## amorphous InGaZnO$_4$ (a-InGaZnO$_4$), O atom (neighbours Ga at 1.87 Å (which has 4 O), Ga at 1.93 Å (5 O), In at 2.09 Å (5 O); 2.91 Å from the defect) at an O vacancy holding one H (charge +1; as H on metal; the missing O was bonded to 2 In and 1 Ga; nearest metals Ga at 1.8 Å, In at 2.2 Å, In at 3.0 Å, Ga at 3.7 Å and Ga at 3.7 Å)
r2SCAN ΔSCF results
remark: not checked against measurements; a learned potential made the glass; without the cell's charged background, about 0.2 eV higher per unit of positive charge
O 1s binding energy relative to the average for oxygen in the defect-free film: 0.14 eV

## iridium (space group Fm$\bar{3}$m), relaxed [100] tensile loading at a fixed hydrostatic pressure of 8 GPa, with the pressurized crystal as the stress and strain reference
DFT-r2SCAN results
ΔH at tensile strain ε = 1%: 2.3 meV atom⁻¹
ΔH at tensile strain ε = 2.5%: 14.0 meV atom⁻¹
ΔH at tensile strain ε = 5%: 54.0 meV atom⁻¹
ΔH at tensile strain ε = 7.5%: 116.0 meV atom⁻¹
ΔH at tensile strain ε = 10%: 196.2 meV atom⁻¹

## dried amorphous SiO2, with strained, exposed Si and 1.4 free OH per nm², C atom (bonded to 3 H and Si; C-Si 1.87 Å; one of 5 alike) of intact adsorbed SiMe3(NHSiMe3), coverage 0.69 per nm²
r2SCAN ΔSCF on r2SCAN+rVV10 geometries results
remark: not checked against measurements; one small patch, and a learned potential made the glass; the surface is metastable, as it has a lower form
core-level C 1s binding-energy shift (relative to C bonded to 3 H and Si in gaseous SiMe3(NHSiMe3)): 1.08 eV
initial-state part of the C 1s shift (relative to C bonded to 3 H and Si in gaseous SiMe3(NHSiMe3)): 1.65 eV
final-state (screening) part of the C 1s shift (relative to C bonded to 3 H and Si in gaseous SiMe3(NHSiMe3)): -0.57 eV

## bare β-Si3N4(0001), C atom (bonded to 3 H and C) of intact adsorbed EtSH, coverage 0.67 per nm²
r2SCAN ΔSCF on r2SCAN+rVV10 geometries results
remark: its lab check passed, but had no case like this; the surface is metastable, as it has a lower form; at best metastable, as a reacted form is lower
C 1s binding energy (referenced to the vacuum level of the adsorbate-free surface, calibrated to one measured line): 290.94 eV

## tetragonal LaPt$_2$Ge$_2$, r2SCAN lattice parameters and atomic positions
LAK + Boltzmann transport with a constant mean free path results
remark: not checked against measurements
three-axis-averaged transverse orbital Δρ/ρ(0) at Bℓ = 100 T nm (ℓ the mean free path): 2.0 %
three-axis-averaged transverse orbital Δρ/ρ(0) at Bℓ = 1000 T nm (ℓ the mean free path): 54 %
longitudinal orbital magnetoresistance Δρ/ρ at Bℓ = 100 T nm, averaged over three axes: 0.65 %
longitudinal orbital magnetoresistance Δρ/ρ at Bℓ = 1000 T nm, averaged over three axes: 13 %

## polar orthorhombic (Pca21) HfO2, (011) film at +2% biaxial strain, lowest unconstrained path found for polarization reversal in 32 formula units
DFT-r2SCAN results
remark: not checked against measurements
energy barrier for polarization reversal: 29.3 meV per formula unit

## bare (111)-oriented rhodium surface, O atom (bonded to 2 O, and to Rh of the surface) of intact adsorbed O3, at a coverage of 1.01/nm²
r2SCAN ΔSCF on r2SCAN+rVV10 geometries results
remark: at best metastable, as a reacted form is lower
BE(O 1s) relative to the Fermi edge with single-line experimental calibration: 532.97 eV

## reaction Co(CO)3(NO)(g) + 9/4 SiH3Cl(g) → CoSi2(s) + 1/4 SiCl2(g) + 3 CO(g) + 7/4 HCl(g) + NH3(g) + H2O(g)
rev-vdW-DF2 results
remark: this method missed its lab check, putting depositions too far uphill
ZPE-uncorrected reaction energy (electronic energies only): -0.49 eV
reaction free energy at 200 °C with each gas at 1 bar: -2.58 eV
reaction free energy at 300 °C with each gas at 1 bar: -3.05 eV
reaction free energy at 400 °C with each gas at 1 bar: -3.51 eV

## 4H-silicon carbide, carbon–carbon complex (C$_{\mathrm{i}}$–C$_{\mathrm{i}}$), 4H polytype, charge +1, spin 1/2, about Cs symmetry, nucleus: Si with 4 C at 1.86 to 1.89 Å, 2.8 Å from the atom with the most spin
DD-PBE0 on HSE06 geometries results
local spin population from Voronoi analysis: 0.020 electrons

## reaction Ni(iPr-dad)2(g) + Si2H6(g) → NiSi2(s) + iPr-dad(g) + CH3CHCH2(g) + CH2CCH2(g) + 2 HCN(g) + 5 H2(g), iPr-dad: 1,4-diisopropyl-1,4-diazabutadiene
rev-vdW-DF2 results
remark: this method missed its lab check, putting depositions too far uphill
ZPE-uncorrected reaction energy (electronic energies only): 4.95 eV
reaction free energy at 200 °C with each gas at 1 bar: -1.59 eV
reaction free energy at 300 °C with each gas at 1 bar: -2.76 eV
reaction free energy at 400 °C with each gas at 1 bar: -3.93 eV

## the reaction CH3CH2CH2C* → CH3CH2CHC* + H* on Si-terminated ZrSi2(021) (axes c < a < b)
optB88-vdW//rev-vdW-DF2 results
remark: the same calculation in rev-vdW-DF2 missed its lab check
intrinsic activation energy of the surface step, from the adsorbed reactant: 0.77 eV

## amorphous Al2SiO5, one H2O molecule, at one cell's lowest site, centred 2.09 Å from the nearest atom of the undisturbed glass, closest contact H to O 1.47 Å, at rest
r2SCAN+rVV10 results
remark: a learned potential made the glass; bonds of the glass change; for the intact gas, which may also react with the glass
total Bader charge of the molecule: -0.07 e
maximum intramolecular bond distance: 1.011 angstrom
largest shift in position of a host atom: 0.41 angstrom
host strain energy: 1.06 eV

## W (110), bare, tetrakis(dimethylamido)hafnium adsorbed on a full inhibitor layer of ethanethiol (bound by EtSH → C2H5S* + ½ H2; 6.1 per nm²), less one molecule per cell,, surface cell area 1.48 nm²
optB88-vdW//r2SCAN+rVV10 results
remark: not checked against measurements
adsorption energy of the intact molecule, negative when bound: -0.71 eV

## isolated system of one neutral magnesium atom and one neutral hafnium atom, most stable electronic state found within the spin-unrestricted approach
scalar-relativistic CCSD(T) results
remark: unlike r2SCAN's
N↑ − N↓ at 0.3 Å separation: 0.00
N↑ − N↓ at 0.6 Å separation: 0.00
N↑ − N↓ at 1.4 Å separation: 0.00
N↑ − N↓ at 1.8 Å separation: 0.00
N↑ − N↓ at 2 Å separation: 2
N↑ − N↓ at 2.2 Å separation: 2

## Al-W co-doped m-ZrO$_2$ (P21/c), 12.5 cat% Al and 6.25 cat% W, relaxed lattice parameters and positions (zero stress), one Zr$_{26}$Al$_4$W$_2$O$_{64}$ SQS, no configurational averaging
DFT (LDA) results
remark: not checked against measurements
pseudocubic lattice parameter, shortest axis: 5.038 angstrom
pseudocubic lattice parameter b$_{pc}$, with a$_{pc}$ ≤ b$_{pc}$ ≤ c$_{pc}$: 5.087 angstrom
longest edge of the pseudocubic cell: 5.251 angstrom

## Ti in place of one Si atom in the top plane of the Si/Ti-terminated C54-TiSi2(131) surface, cell edges a₀ < b₀ < c₀
r2SCAN+rVV10 on rescaled rev-vdW-DF2 geometries results
remark: the same calculation in rev-vdW-DF2 missed its lab check on pure metals
substitution energy E$_{sub}$ (Ti on the Si site, elemental solid reference states): 0.97 eV
segregation energy ΔE$_{seg}$ referenced to a like site 4.6 Å beneath the surface (negative values favour this site): 0.14 eV

## BPSG dielectric containing three boron and two phosphorus atoms per 14 silicon atoms (represented by Si$_{28}$B$_6$P$_4$O$_{75}$), one Ne atom, at the saddle point in the ring of 4 Si, 1 B, 2 P and 7 O atoms forming one cell's bottleneck, centered 2.02 Å from the closest atom of the undeformed glass, with a closest contact of 2.41 Å between Ne and O
r2SCAN+rVV10 results
remark: the glass is a bond-switching model; the top is approximate, as no saddle converged
rigid-host harmonic ω$_{max}$ of the guest: 250 cm^-1
2nd highest harmonic vibrational wavenumber of the guest in the rigid glass: 210 cm^-1

## Ge–S bond cleavage in GeH$_2$(OH)-SGeH$_3$ (a cluster model of GeS$_2$) by HCl in aqueous solution, with 3 extra waters treated explicitly, 1 mol L⁻¹ preassembled etchant, direct pathway involving no adduct
r2SCAN-D4/SMD//B3LYP-D4 results
remark: this method missed its lab check
Gibbs free energy barrier at 25 °C (largest rise from the reactants or any preceding minimum): 56.7 kJ/mol
log₁₀(k$_{TST}$/s⁻¹) per bond (25 °C, [preassociated etchant] = 1 M): 2.9

## gas-phase reaction Ga(OEt)3 + H2S → Ga(OEt)2(SH) + EtOH
CCSD(T)//PBE0-D3(BJ) results
remark: not checked against measurements
reaction enthalpy at 298 K: -29.8 kJ/mol

## Si(100)(2×1)-Br, one Br atop each dimer atom, etch step (*Si)2(*SiBr)SiBr + Br2(g) → (*Si)2SiBr2 + *SiBr2 (Br2 breaking the Si-Si dimer bond), 1.18 nm² supercell
rev-vdW-DF2//r2SCAN+rVV10 results
remark: not checked against measurements
adsorption energy of the unreacted molecule (negative = exothermic): -0.23 eV

## V_C near SiO$_2$/4H-SiC on the polar (0001) and (000-1) faces, 6.4 Å beneath the SiO$_2$-covered (0001) Si face of 4H-SiC, interface 1, site coordinated to 4 Si
DFT-HSE06 results
remark: one site in one model; this method missed its lab check
U_eff (q = +1): 0.07 eV
U_eff (q = 0): 1.08 eV
U_eff (q = -1): 0.06 eV

## RhAl (space group Pm-3m), antisite disorder, long-range order parameter 0.00, where 1 is ordered and 0 random
DFT-PBEsol results
remark: the lattice partly rebuilt itself on relaxing; a cell changed shape, which a film might not allow; not fully relaxed
density of states at the Fermi level: 0.51 states/(eV atom)
energy per atom relative to the perfect crystal: 0.442 eV/atom

## HF$_2$⁻-induced cleavage in water of the Si-Cl bond of Si(OSiH$_3$)$_2$(OH)-Cl (a model cluster for SiO$_2$ containing Cl residues), extra explicit H2O: 3, etchant: 1 mol/L, pathway: direct, no adduct
PBE0-D3(BJ)/SMD//B3LYP-D4 results
remark: this method missed its lab check
reactant-complex free energy at 25 °C, referenced to the free reactants: 18.1 kJ/mol
Gibbs energy of activation Δ‡G at 25 °C referenced to the separated reactants (Si–F bond making, Si–Cl bond breaking): 45.6 kJ/mol
product-complex free energy at 25 °C, referenced to the free reactants: -45.6 kJ/mol

## F at the Σ17 (530)[001] symmetric tilt grain boundary in bcc Mo, one solute atom per 0.87 nm²
DFT-r2SCAN results
remark: not checked against measurements
E(solute at its most stable site on either fracture surface) − E(solute on a substitutional site in bulk Mo): -5.65 eV